r2SCAN meta-GGA predicts that Ni8Co3Fe in #162 has a density of states within about 0.4 eV of the Fermi energy of 0.927 states/eV per atom, a spin polarization around the Fermi energy of -69.93 % and a maximum atom-resolved spin moment of 3.041 μ_B.
r2SCAN meta-GGA predicts that Te-site P (next to 1 Cd and 3 Zn) in Zn2HgCd3Te6 in #6 (1 in 12) has an a-axis lattice constant of 7.773 Å, a unit cell dimension b of 4.446 Å, a lattice parameter c of 11.05 Å, an average distance from the dopant site to its 4 nearest neighbors of 2.389 Å and a change in average atomic volume of -3.255 %.
HSE06 hybrid DFT predicts that the neutral O vacancy (next to 2 Sb and 1 Sc) in ScSbO4 in #15 (24-atom cell) has a computed widest band gap in the vicinity of the Fermi level of 3.310 eV and a computed highest occupied to lowest unoccupied eigenvalue gap of 3.310 eV.
r2SCAN meta-GGA gives the (010) surface of La3Au4Sn2 in C2/m (7.0 Å film) a density of states within about 0.2 eV of the Fermi energy of 0.482 states/eV per atom.
r²SCAN+rVV10 gives neutral La on the Co site in Ga6CoLa in #123 (32-atom cell, from the pure elements) an E_f of 3.52 eV.
HSE12 gives the (11-20) surface plane of Sn6CuAu3Ni2 in #162 (3.6 Å film) a density of states within about 0.2 eV of the Fermi energy of 0.459 states/eV per atom.
vdW-DF2 predicts that a neutral Tl-on-S antisite in chalcopyrite CuTlS2 in I-42d (32-atom cell, from the pure elements) has an E_f of 0.27 eV.
MS-PBEl predicts that La2Fe3 in P-3m1 (remark: doubtful: it includes the strain energy of another functional's geometry) has a ΔHf of 0.10 eV/atom.
HSE06 hybrid DFT gives a freestanding sheet of ordered MoS0.5SeTe0.5 (remark: doubtful) an E_vac − E_CBM of 3.47 eV.
DFT (PBEsol) predicts that Hg-site Ga in HgTlAsS3 in #64 (1 in 4) has a unit cell dimension b of 9.025 Å and a lattice parameter c of 15.93 Å.
r²SCAN+D3(BJ) gives Sn3Zr2S5Se5 in #156 an a-axis lattice constant of 3.740 Å and a lattice parameter c of 30.30 Å.
DFT (PBEsol) gives MgAuZn2 in I4/mmm a min. optical phonon freq. at Γ (imag. as negative) of 108.7 cm-1.
r2SCAN meta-GGA predicts that Zn3CdMg2Te6 in #1 has a computed widest band gap in the vicinity of the Fermi level of 1.938 eV and a computed highest occupied to lowest unoccupied eigenvalue gap of 1.938 eV.
WC gives MnCr3Hf2 in #166 a density of states within about 0.4 eV of the Fermi energy of 0.841 states/eV per atom.
r2SCAN meta-GGA predicts that a neutral C vacancy (next to 1 Ti and 5 Zr) in Zr2TiC2 in C2/m (30-atom cell) has a density of states within about 0.4 eV of the Fermi energy of 0.503 states/eV per atom.
HSE06 hybrid DFT gives P substituting for N (site 4 of 5) in Nb4V2CN5 in P3m1 (1 in 20) a density of states within about 0.4 eV of the Fermi energy of 0.247 states/eV per atom.